Within HSE06 on r²SCAN+rVV10 geometries, cation–anion codoped Pca2₁ HfO₂ (Al on 6.25% of cation sites, H on 3.12% of anion sites) (at zero stress, one Hf₃₀Al₂O₆₂H₂ SQS realization, spatially uniform switching, roles of polar and spacer layers exchanged) (remark: not checked against measurements; may be too low, as this method's own top may lie elsewhere; another path to the same state is lower) is found to have a switching barrier of 54.3 meV per formula unit.

ferroelectric orthorhombic ZrO₂ (space group Pca21) with 3.12% of the anion sites occupied by S (zero stress, Zr₃₂O₆₂S₂ supercell, homogeneous switching with the polar and spacer layers exchanging roles) was studied in r²SCAN+rVV10 (remark: not checked against measurements), where its switching barrier equals 77.5 meV per formula unit, its energy of the reversed state relative to the start, with the dopants left in place equals 38.6 meV per formula unit and its spontaneous polarization (half the charge switched along c) equals 54.8 μC/cm².

vacancy-compensated Gd-doped Pca2₁ HfO₂, Gd on 6.25% of cation sites and vacancies on 1.56% of O sites ((111) layer under equibiaxial strain of -2%, one Hf₃₀Gd₂O₆₃ special quasi-random cell, domain-wall-free switching through Pbcm with oxygen displaced across the cation layers) was studied in r2SCAN (remark: not checked against measurements), where its switching barrier equals 158.9 meV per formula unit, its energy of the reversed state relative to the start, with the dopants left in place equals 9.7 meV per formula unit and its spontaneous polarization (half the charge switched along c) equals 66.9 μC/cm².

cation–anion codoped Pca2₁ Hf₀.₅Zr₀.₅O₂ (Y on 6.25% of cation sites, H on 3.12% of anion sites) (unstressed, one Hf₁₅Zr₁₅Y₂O₆₂H₂ SQS, uniform polarization inversion, polar → tetragonal → reversed polar) was studied in PBEsol (remark: not checked against measurements), where its switching barrier equals 54.1 meV per formula unit, its energy of the reversed state relative to the start, with the dopants left in place equals 18.2 meV per formula unit and its spontaneous polarization (half the charge switched along c) equals 50.3 μC/cm².

Within r2SCAN, polar orthorhombic (Pca21) ZrO2 with Ba on 3.12% of the cation sites and Mo on 3.12% of the cation sites (stress-free, one quasi-random Zr30BaMoO64 cell, uniform polarization reversal with oxygen crossing the cation planes, through Pbcm) (remark: not checked against measurements) is found to have a switching barrier of 130.6 meV per formula unit, an energy of the reversed state relative to the start, with the dopants left in place of 0.2 meV per formula unit and a spontaneous polarization (half the charge switched along c) of 73.8 μC/cm².

Within r2SCAN, Ca-Ge co-doped wurtzite GaN with 25% Ca and 25% Ge on the cation sites (zero pressure, single Ga₂₄Ca₁₂Ge₁₂N₄₈ SQS realization, uniform (no nucleation or domain walls) switching through the layered hexagonal structure) (remark: not checked against measurements) is found to have a switching barrier of 348.4 meV per formula unit, an energy of the reversed state relative to the start, with the dopants left in place of 8.9 meV per formula unit and a spontaneous polarization (half the charge switched along c) of 118.0 μC/cm².

Within r²SCAN+rVV10, vacancy-compensated Mg-doped Pca2₁ Hf₀.₅Zr₀.₅O₂, Mg on 6.25% of cation sites and vacancies on 3.12% of O sites ((001) film, -2% biaxial strain, Hf₁₅Zr₁₅Mg₂O₆₂ SQS cell, homogeneous polarization switching via the tetragonal phase) (remark: not checked against measurements) is found to have a switching barrier of 31.4 meV per formula unit, an energy of the reversed state relative to the start, with the dopants left in place of 11.5 meV per formula unit and a spontaneous polarization (half the charge switched along c) of 49.3 μC/cm².

Within r²SCAN+rVV10, Ca-Nb co-doped wurtzite GaN with 8.33% Ca and 4.17% Nb on the cation sites (zero stress, one Ga₄₂Ca₄Nb₂N₄₈ SQS supercell, best unconstrained minimum-energy path found for switching 48 f.u.) (remark: not checked against measurements) is found to have a switching barrier of 96.9 meV per formula unit.

Li-Ti co-doped wurtzite AlN with 8.33% Li and 16.7% Ti on the cation sites (zero pressure, single Al₃₆Ti₈Li₄N₄₈ SQS realization, uniform (no nucleation or domain walls) switching through the layered hexagonal structure) was studied in r²SCAN+rVV10 (remark: not checked against measurements), where its switching barrier equals 90.1 meV per formula unit, its energy of the reversed state relative to the start, with the dopants left in place equals -2.2 meV per formula unit and its spontaneous polarization (half the charge switched along c) equals 128.6 μC/cm².

Within r2SCAN, Pca2₁ HfO₂ with 6.25% La on cation sites and compensating vacancies on 1.56% of O sites, dopants filling adjacent cation planes perpendicular to the b axis in turn (unclamped Hf₃₀La₂O₆₃ supercell, homogeneous polarization inversion via centrosymmetric Pbcm, O shifting across the cation planes) (remark: not checked against measurements) is found to have a switching barrier of 174.7 meV per formula unit, an energy of the reversed state relative to the start, with the dopants left in place of -0.1 meV per formula unit and a spontaneous polarization (half the charge switched along c) of 68.3 μC/cm².

vacancy-compensated 12.5 cation% La-doped HfO₂ in the polar Pca21 structure (3.12% of O sites vacant, dopants grouped on neighbouring cation sites) (free of stress, Hf₂₈La₄O₆₂ per cell, easiest unconstrained route found for 180° polarization switching in 32 formula units) was studied in r2SCAN (remark: not checked against measurements; the polar phase is strongly distorted), where its switching barrier equals 8.7 meV per formula unit.

Within LDA, ZrO₂ in the polar orthorhombic Pca2_1 structure with Mg replacing 3.12% of the cations and O vacancies on 1.56% (compensating) and 1.56% (uncompensated) of the O sites (stress-free, one Zr₃₁MgO₆₂ SQS, homogeneous ferroelectric reversal, oxygen shifting across the cation planes via the Pbcm phase) (remark: not checked against measurements) is found to have a switching barrier of 119.7 meV per formula unit, an energy of the reversed state relative to the start, with the dopants left in place of 9.0 meV per formula unit and a spontaneous polarization (half the charge switched along c) of 65.3 μC/cm².